Calculated properties

* aqueous [Si(C2H4NO2)2(OH)3]⁻, trigonal bipyramidal, singlet, ligand bound by 2 amine N; ligand, in any protonation state: glycinate: B3LYP-D4/C-PCM with 12 explicit outer waters average bond distance between Si and the amine N of the ligand 1.991 Å, average silicon–hydroxide bond distance 1.653 Å, nHB donated to outer-shell waters 3, number of H-bonds accepted by the solute from the outer waters 9